First-principles data

B11 ZrAg (P4/nmm) | RPBE | near-Fermi-level density of states (DOS, window half-width ≈ 0.2 eV): 0.592 states/eV per atom | average Fermi velocity: 4.721 10⁵ m/s
Ta3HfC4 (P4/mmm) | DFT (PBEsol) | near-Fermi-level density of states (DOS, window half-width ≈ 0.2 eV): 0.308 states/eV per atom | Voigt–Reuss–Hill shear modulus: 219.6 GPa | VRH-averaged elastic modulus E: 536.2 GPa | elastic modulus C11: 594.6 GPa | elastic modulus C12: 230.7 GPa | elastic modulus C13: 135.2 GPa
NiAs-type PtSn | r2SCAN meta-GGA | near-Fermi-level density of states (DOS, window half-width ≈ 0.2 eV): 0.348 states/eV per atom | average Fermi velocity: 10.19 10⁵ m/s | direction-averaged ω_p: 7.452 eV | Drude plasma frequency for light polarized in the basal plane: 8.120 eV | c-axis Drude plasma frequency: 5.895 eV | product of resistivity and electron mean free path, averaged over directions: 10.16 10⁻¹⁶ Ω m²
rock-salt titanium nitride (#225), -1% uniaxial strain along [111] | r2SCAN meta-GGA | near-Fermi-level density of states (DOS, window half-width ≈ 0.2 eV): 0.407 states/eV per atom | average Fermi velocity: 7.276 10⁵ m/s | direction-averaged ω_p: 7.905 eV | Drude plasma frequency for light polarized in the basal plane: 7.872 eV | c-axis Drude plasma frequency: 7.971 eV | product of resistivity and electron mean free path, averaged over directions: 5.973 10⁻¹⁶ Ω m² [measured: unstrained TiN (Fm-3m): plasma energy = 7 eV]